Simulation summary

When the recoil ejection of N from the surface of rearranged form of bare β-Si3N4(0001) (kick 50° from the outward normal at a random open azimuth to the N atom, which has 2 N-Si bonds to the surface and is outermost, 1.50 nm² cell at 0 K, one trajectory after a recoil of 10.76 eV) is calculated with r2SCAN molecular dynamics, the atomic-sphere magnetic moment of the N at t = 6.85 fs is 0.00 μB, the atomic-sphere magnetic moment of the N at t = 15.08 fs is 0.17 μB, the atomic-sphere magnetic moment of the N at t = 28.74 fs is 1.56 μB and the atomic-sphere magnetic moment of the N at t = 53.35 fs is 1.88 μB.